Simulation summary

monoclinic C₁₄H₁₈Au₂Cl₄N₂ (C2/m), +1.5% biaxial strain parallel to (001) by rVV10 => calculated electronic band gap 1.14 eV
trigonal Nb₄V₂Mo₃ (P3̄m1), -2% biaxial strain parallel to (0001) by SevenNet-l3i5 (machine-learned potential) => ΔE vs. the undeformed cell 6.544 meV per atom, average in-plane stress (σ_xx + σ_yy)/2 (tensile > 0) -3.303 GPa